Q: What does r2SCAN+rVV10 give for a surface Co atom (bonded to 9 Co, and to O of the adsorbate; 0.1 Å above the adsorbate-free surface's top heavy atom; one of 3 alike) beside intact adsorbed O2 on pristine cobalt (0001) substrate (at a coverage of 1.19/nm²) (remark: at best metastable, as a reacted form is lower)?
A: The shortest Co-Co bond distance is 2.41 Å, the largest bonded Co–Co distance is 2.63 Å and the d(Co–O_ads) is 1.92 Å.